compound & space group & system & measured & method & remark & result \\
\hline
Nb-Mo-Zn compound Nb2MoZn & P4/mmm, #123 & -1.5% uniaxial strain along [110] & - & r2SCAN meta-GGA & - & lowest optical phonon frequency at Γ (imaginary shown as negative) 135.0 cm^-1 \\
gallium aluminum nitride (GaAl4N5) & I-4, #82 & at 5 GPa & - & PET-MAD-S 1.6 (machine-learned potential) & - & mean atomic volume 10.4 Å³/atom \\
W2SnS3Se3 & Cm & -1.6% biaxial strain in the (001) plane & - & r2SCAN+D3(BJ) & - & maximum distance from S to its first-shell neighbors 2.618 Å; (001) out-of-plane strain 0.996 % \\
Nb3VAu3 & P-6m2 & - & - & r2SCAN meta-GGA & not the ground state & near-Fermi-level density of states (DOS, window half-width ≈ 0.4 eV) 0.912 states/eV per atom; spin polarisation in the vicinity of the Fermi level 6.32 %; highest Γ-point phonon frequency of the simulation cell 269.7 cm^-1; maximum spin magnetic moment on a single atom 2.442 μ_B \\
orthorhombic Ga2Se3 & Imm2, #44 & - & Ga2Se3 (α, F-43m): electron mobility 10 cm²/(V s), hole mobility 10 cm²/(V s) (300 K, p-type) & PBEsol on HSE06 bands with spin–orbit coupling & - & electron mobility averaged over all directions at room temperature 490.1 cm²/(V s); hole mobility μh at room temperature (averaged over directions) 19.86 cm²/(V s) \\
tungsten ruthenium nitride (WRu3N4) & Pmm2, #25 & - & - & DFT (PBEsol) & - & lowest optical phonon frequency at Γ (imaginary shown as negative) -113.0 cm^-1 \\
Ti-Nb-Cr compound TiNb2Cr & P4/mmm, #123 & on the lattice of TiV2Cr & - & rSCAN & - & near-Fermi-level density of states (DOS, window half-width ≈ 0.2 eV) 1.085 states/eV per atom; avg. Fermi velocity vF 4.486 10⁵ m/s \\
Hg2ZnSe3 & P3m1 & at 2 GPa & - & HSEsol & - & mean atomic volume 25.4 Å³/atom \\
Sn2Ge2S3Se & Cm & -2% biaxial strain in the (001) plane & - & r2SCAN meta-GGA & doubtful: it relaxed to a cell whose proportions differ from the given one's by over 8% & computed band gap 0.19 eV \\
Y-Ga compound YGa & Cmcm, #63 & - & - & optB88-vdW+SOC & - & near-Fermi-level density of states (DOS, window half-width ≈ 0.2 eV) 0.849 states/eV per atom \\
Pb6S2TeSe3 & Amm2 & - & - & GW (G₀W₀@r2SCAN) & - & computed band gap 0.79 eV \\
La2PdZnAs2O2 & P-4m2, #115 & +0.8% uniaxial strain along [100] & - & HSE06 hybrid DFT & - & near-Fermi-level density of states (DOS, window half-width ≈ 0.2 eV) 0.341 states/eV per atom; strain energy 0.424 meV per atom; σ_uniaxial (tensile > 0) 0.851 GPa \\
Sn3Ge2Si & P3m1 & - & - & DFT-LDA & - & near-Fermi-level density of states (DOS, window half-width ≈ 0.2 eV) 0.034 states/eV per atom \\
CdZnSi2As4 & I-4, #82 & - & - & HSE06 hybrid DFT & - & mean atomic volume 22.8 Å³/atom \\
ruthenium oxide (RuO2) & P4_2/mnm, #136 & -1.5% biaxial strain in the (110) plane & - & GFN1-xTB (tight binding) & - & strain energy 5.232 meV per atom; direction-averaged in-plane stress σip (positive for tension) -5.399 GPa \\
CaAgCuSi2 & I-4m2 & at 4.5 GPa & - & HISS & - & computed band gap 0.00 eV \\
Hg2Cd2Se3Te & P-4m2, #115 & - & - & DFT (PBEsol) & - & single-crystal elastic constant C44 20.74 GPa; Poisson's ratio (Voigt–Reuss–Hill average) 0.367; longitudinal sound velocity vl (polycrystalline) 3.142 km/s; transverse sound velocity vt of the polycrystalline aggregate 1.441 km/s; ΘD (elastic) 155.8 K \\
strontium palladium platinum antimonide (Sr2PdPtSb2) & Pc, #7 & - & - & r2SCAN meta-GGA & - & lowest optical phonon frequency at Γ (imaginary shown as negative) 52.09 cm^-1 \\
rubidium potassium oxide (RbKO2) & C2/c, #15 & +1.5% uniaxial strain along [001] & - & PET-MAD-S 1.6+D3(BJ) (machine-learned potential) & - & strain energy 0.345 meV per atom; σ_uniaxial (tensile > 0) 0.348 GPa \\
cesium lead hydride (Cs2PbH4) & I4/mmm, #139 & - & - & vdW-DF2 & - & computed band gap 0.91 eV \\
CaCo2SiSb & I4mm, #107 & +2.4% biaxial strain in the (001) plane, other dimensions held & - & HSE06 hybrid DFT & - & computed band gap 0.00 eV \\
Mg3CdF8 & Immm & - & - & TPSSh & - & computed band gap 6.39 eV \\
Co2HfSi2 & I4/mmm & +2% biaxial strain in the (110) plane, other dimensions held & - & PET-OMat-S (machine-learned potential) & - & lowest optical phonon frequency at Γ (imaginary shown as negative) 113.2 cm^-1 \\
MgZn2WO6 & R3 & - & - & r2SCAN meta-GGA & - & orientationally averaged effective hole mass (harmonic average) 1.856 mₑ; isotropic shear modulus μ (Hill approximation) 77.32 GPa; VRH-averaged elastic modulus E 199.2 GPa; single-crystal elastic constant C11 281.7 GPa; single-crystal elastic constant C12 120.4 GPa \\